ordered Ge0.25Si0.75O2 (space group C2/m), +2% equibiaxial strain in (100)
functional: GGA-PBEsol
calculated minimum vertical band gap: 3.479 eV

perovskite barium tin oxide
functional: GW (G₀W₀@PBE)
calculated minimum vertical band gap: 1.787 eV
experiment: smallest direct gap 3.5 eV (cubic perovskite, approximate)

Rb3Cl2Br (space group P-3m1), in the Cs3Cl2Br lattice
functional: GW (G₀W₀@PBE)
calculated minimum vertical band gap: 6.643 eV

PbCd3Se2Te2 (space group Pm)
functional: SCAN
calculated minimum vertical band gap: 1.236 eV

zinc blende ZnS (space group F-43m), +1% biaxial strain in the (001) plane
functional: PBE0@PBE
calculated minimum vertical band gap: 4.191 eV
experiment: unstrained ZnS (β, F-43m): band gap 3.6 eV (0 K)

ordered Zr0.25Ti0.75O2 (space group Cm), uniaxial strain ∥ [100]: +3%
functional: GGA-PBE
calculated minimum vertical band gap: 2.703 eV

MoSi2-type OsAl2
functional: HSE06+D3(BJ)+SOC
calculated minimum vertical band gap: 1.949 eV

pyrophanite (manganese(II) titanate)
functional: GGA-PBE
calculated minimum vertical band gap: 1.603 eV